Q: What does a collision-limit estimate on PBE0-D3(BJ) give for the gas-phase reaction Ti(SiMe3)4 → Ti(SiMe3)3 + SiMe3 (remark: not checked against measurements)?
A: The log10(k∞,max/s⁻¹) at 200 °C is -0.7, the log10(k∞,max/s⁻¹) at 300 °C is 3.0 and the log10(k∞,max/s⁻¹) at 400 °C is 5.5.